Computed values

## Nb5W3 (P4/mmm, No. 123)
the Boltzmann equation for a metal (r2SCAN, scaled by Ziman's formula, with PBEsol's spin-orbit correction) results
r2SCAN Ziman electron-phonon resistivity at 77 K, SOC-corrected where applicable: 1.56 micro-ohm cm

## Ta2BC (R-3m, No. 166), spin-orbit: if heavy
the Boltzmann equation for a metal (r2SCAN, scaled by Ziman's formula, with PBEsol's spin-orbit correction) results
r2SCAN Ziman electron-phonon resistivity at 77 K, SOC-corrected where applicable: 2.82 micro-ohm cm

## CaSc2Pt3 (P4/mmm, No. 123)
the Boltzmann equation for a metal (r2SCAN, scaled by Ziman's formula, with PBEsol's spin-orbit correction) results
r2SCAN Ziman electron-phonon resistivity at 77 K, SOC-corrected where applicable: 2.45 micro-ohm cm

## Ta4GeC2 (Cmcm, No. 63)
the Boltzmann equation for a metal (r2SCAN, scaled by Ziman's formula, with PBEsol's spin-orbit correction) results
r2SCAN Ziman electron-phonon resistivity at 77 K, SOC-corrected where applicable: 11.35 micro-ohm cm

## TaGe (Pnma, No. 62), spin-orbit: if heavy
the Boltzmann equation for a metal (r2SCAN, scaled by Ziman's formula, with PBEsol's spin-orbit correction) results
r2SCAN Ziman electron-phonon resistivity at 77 K, SOC-corrected where applicable: 30.55 micro-ohm cm

## CaPtP (P-6m2, No. 187)
the Boltzmann equation for a metal (r2SCAN, scaled by Ziman's formula, with PBEsol's spin-orbit correction) results
r2SCAN Ziman electron-phonon resistivity at 77 K, SOC-corrected where applicable: 4.00 micro-ohm cm

## Hf6IrSb2 (P-62m)
the Boltzmann equation for a metal (r2SCAN, scaled by Ziman's formula, with PBEsol's spin-orbit correction) results
r2SCAN Ziman electron-phonon resistivity at 77 K, SOC-corrected where applicable: 10.62 micro-ohm cm

## Hf6CoAl2 (P-62m, No. 189)
the Boltzmann equation for a metal (r2SCAN, scaled by Ziman's formula, with PBEsol's spin-orbit correction) results
r2SCAN Ziman electron-phonon resistivity at 77 K, SOC-corrected where applicable: 18.69 micro-ohm cm

## Ta3Zn3N (Fd-3m, No. 227)
the Boltzmann equation for a metal (r2SCAN, scaled by Ziman's formula, with PBEsol's spin-orbit correction) results
r2SCAN Ziman electron-phonon resistivity at 77 K, SOC-corrected where applicable: 56.77 micro-ohm cm

## LaSnO (P4/nmm, No. 129)
the Boltzmann equation for a metal (r2SCAN, scaled by Ziman's formula, with PBEsol's spin-orbit correction) results
r2SCAN Ziman electron-phonon resistivity at 77 K, SOC-corrected where applicable: 10.57 micro-ohm cm

## Ti2Ir6B (Fm-3m, No. 225)
the Boltzmann equation for a metal (r2SCAN, scaled by Ziman's formula, with PBEsol's spin-orbit correction) results
r2SCAN Ziman electron-phonon resistivity at 77 K, SOC-corrected where applicable: 3.09 micro-ohm cm

## RbAu3Sn4 (P4/mmm, No. 123)
the Boltzmann equation for a metal (r2SCAN, scaled by Ziman's formula, with PBEsol's spin-orbit correction) results
r2SCAN Ziman electron-phonon resistivity at 77 K, SOC-corrected where applicable: 7.63 micro-ohm cm

## BeHfTe (Cmcm, No. 63)
the Boltzmann equation for a metal (r2SCAN, scaled by Ziman's formula, with PBEsol's spin-orbit correction) results
r2SCAN Ziman electron-phonon resistivity at 77 K, SOC-corrected where applicable: 5.30 micro-ohm cm

## Ta4SeS (P4mm, No. 99)
the Boltzmann equation for a metal (r2SCAN, scaled by Ziman's formula, with PBEsol's spin-orbit correction) results
r2SCAN Ziman electron-phonon resistivity at 77 K, SOC-corrected where applicable: 22.85 micro-ohm cm

## B20 rhenium monosilicide
the Boltzmann equation for a metal (r2SCAN, scaled by Ziman's formula, with PBEsol's spin-orbit correction) results
r2SCAN Ziman electron-phonon resistivity at 77 K, SOC-corrected where applicable: 16.49 micro-ohm cm

## HfZrC (Imma, No. 74), spin-orbit: if heavy
the Boltzmann equation for a metal (r2SCAN, scaled by Ziman's formula, with PBEsol's spin-orbit correction) results
r2SCAN Ziman electron-phonon resistivity at 77 K, SOC-corrected where applicable: 3.49 micro-ohm cm

## Sc3In2Te6 (C2/m)
the Boltzmann equation for a metal (r2SCAN, scaled by Ziman's formula, with PBEsol's spin-orbit correction) results
r2SCAN Ziman electron-phonon resistivity at 77 K, SOC-corrected where applicable: 20.16 micro-ohm cm

## orthorhombic Ni3Sb
the Boltzmann equation for a metal (r2SCAN, scaled by Ziman's formula, with PBEsol's spin-orbit correction) results
r2SCAN Ziman electron-phonon resistivity at 77 K, SOC-corrected where applicable: 1.86 micro-ohm cm

## Zr6ZnBi2 (P-62m)
the Boltzmann equation for a metal (r2SCAN, scaled by Ziman's formula, with PBEsol's spin-orbit correction) results
r2SCAN Ziman electron-phonon resistivity at 77 K, SOC-corrected where applicable: 7.50 micro-ohm cm

## Sc2SbSe (Pmmn)
the Boltzmann equation for a metal (r2SCAN, scaled by Ziman's formula, with PBEsol's spin-orbit correction) results
r2SCAN Ziman electron-phonon resistivity at 77 K, SOC-corrected where applicable: 3.13 micro-ohm cm

## RhAuBi2 (P-3m1)
the Boltzmann equation for a metal (r2SCAN, scaled by Ziman's formula, with PBEsol's spin-orbit correction) results
r2SCAN Ziman electron-phonon resistivity at 77 K, SOC-corrected where applicable: 5.84 micro-ohm cm

## VW (Cmmm, No. 65)
the Boltzmann equation for a metal (r2SCAN, scaled by Ziman's formula, with PBEsol's spin-orbit correction) results
r2SCAN Ziman electron-phonon resistivity at 77 K, SOC-corrected where applicable: 0.98 micro-ohm cm

## Re7B3 (P63mc, No. 186)
the Boltzmann equation for a metal (r2SCAN, scaled by Ziman's formula, with PBEsol's spin-orbit correction) results
r2SCAN Ziman electron-phonon resistivity at 77 K, SOC-corrected where applicable: 16.42 micro-ohm cm

## OsB (P-6m2)
the Boltzmann equation for a metal (r2SCAN, scaled by Ziman's formula, with PBEsol's spin-orbit correction) results
r2SCAN Ziman electron-phonon resistivity at 77 K, SOC-corrected where applicable: 0.82 micro-ohm cm

## Hf6O (R-3, No. 148)
the Boltzmann equation for a metal (r2SCAN, scaled by Ziman's formula, with PBEsol's spin-orbit correction) results
r2SCAN Ziman electron-phonon resistivity at 77 K, SOC-corrected where applicable: 11.55 micro-ohm cm

## Pd8In2Te (P4/mmm, No. 123)
the Boltzmann equation for a metal (r2SCAN, scaled by Ziman's formula, with PBEsol's spin-orbit correction) results
r2SCAN Ziman electron-phonon resistivity at 77 K, SOC-corrected where applicable: 4.53 micro-ohm cm

## Th3Cd2C (Cmmm, No. 65)
the Boltzmann equation for a metal (r2SCAN, scaled by Ziman's formula, with PBEsol's spin-orbit correction) results
r2SCAN Ziman electron-phonon resistivity at 77 K, SOC-corrected where applicable: 13.02 micro-ohm cm

## Ta5Sb4 (I4/m, No. 87)
the Boltzmann equation for a metal (r2SCAN, scaled by Ziman's formula, with PBEsol's spin-orbit correction) results
r2SCAN Ziman electron-phonon resistivity at 77 K, SOC-corrected where applicable: 11.49 micro-ohm cm

## ScHf3N4 (Pm-3m, No. 221)
the Boltzmann equation for a metal (r2SCAN, scaled by Ziman's formula, with PBEsol's spin-orbit correction) results
r2SCAN Ziman electron-phonon resistivity at 77 K, SOC-corrected where applicable: 1.41 micro-ohm cm

## PdSn4 (Ccce, No. 68)
the Boltzmann equation for a metal (r2SCAN, scaled by Ziman's formula, with PBEsol's spin-orbit correction) results
r2SCAN Ziman electron-phonon resistivity at 77 K, SOC-corrected where applicable: 7.11 micro-ohm cm

## Zr5Pb3 (P63/mcm, No. 193)
the Boltzmann equation for a metal (r2SCAN, scaled by Ziman's formula, with PBEsol's spin-orbit correction) results
r2SCAN Ziman electron-phonon resistivity at 77 K, SOC-corrected where applicable: 15.91 micro-ohm cm

## Ta5W2 (R-3m, No. 166)
the Boltzmann equation for a metal (r2SCAN, scaled by Ziman's formula, with PBEsol's spin-orbit correction) results
r2SCAN Ziman electron-phonon resistivity at 77 K, SOC-corrected where applicable: 2.65 micro-ohm cm